Simulation summary

r2SCAN gives the (111) surface of CaNd3Ru4O12 (Pm) a surface energy of 1.5 J/m².
HSE06 gives Ge11Si6 (I-4) a computed band gap of 1.0 eV.
r2SCAN+rVV10 gives the skutterudite IrSb3(100) surface (a different cut) (remark: may be polar) a surface energy of 1.2 J/m².
r2SCAN predicts that OsScW (Imma) has a shear modulus of 78 GPa and a Young's modulus of 210 GPa.
r2SCAN+rVV10 gives SbB3O6 (P63) a volume of 17 Å³ per atom.
PBEsol predicts that ZnSc11N12 (Cmmm) has a volume of 11 Å³ per atom.
r2SCAN+rVV10 gives H3NNaO3P (R-3) a bulk modulus of 41 GPa.
r2SCAN predicts that the BaO6PbScTa(11-23) surface (R3m) has a surface energy of 1.2 J/m².
r2SCAN predicts that CGaS2Zr2 (P-3m1) has a computed band gap of 0.0 eV.
r2SCAN gives the Cu4Ni7Zn(0001) surface (P6_3) a surface energy of 1.6 J/m².
PBEsol gives CsNbO6Te (Imma) a density of 5.40 g/cm³ and an energy above competing phases of -56 meV/atom.
r2SCAN gives the Nb2O7Sn2(11-1) surface (Pc) a surface energy of 0.5 J/m².
r2SCAN gives Pd16Ta3Ti9 (P4/mmm) a computed band gap of 0.0 eV.
r2SCAN+rVV10 gives the AgIn6Rh5(113) surface (Pmmm) a surface energy of 1.3 J/m².
r2SCAN predicts that Sr7Ru2O12 (P21212) has a bulk modulus of 103 GPa.
HSE06 gives Co2O3 (R-3c) a computed band gap of 3.6 eV. Experimentally, Co2O3 (phase not stated) has a band gap of 1.8 eV (approximate value).
HSEsol predicts that Ga4In2O15Si3 (P2_1/m) has an energy of formation of -2.3 eV per atom.
r2SCAN+rVV10 gives the Ca2SSe(10-10) surface (P6_3/mmc) an ionization potential of 5.2 eV.
r2SCAN predicts that AlBiO6Te (P-31c) has a bulk modulus of 155 GPa.
r2SCAN predicts that Ba3Cl2H4Li2O (I4/mmm) has a net moment of 0.0 μB per atom.
r2SCAN gives As3Ba2V (Pnma) a net moment of 0.0 μB per atom.
r2SCAN gives Ba3HgNb2O9 (P-3m1) a density of 7.00 g/cm³, an energy above competing phases of 32 meV/atom and a cohesive energy of 5.80 eV/atom.
r2SCAN+rVV10 gives the MnO8Sn3(116) surface (Cmmm) a surface energy of 1.9 J/m².
r2SCAN predicts that thortveitite-type As2Ca2O7 has a density of 3.59 g/cm³ and a cohesive energy of 4.98 eV/atom.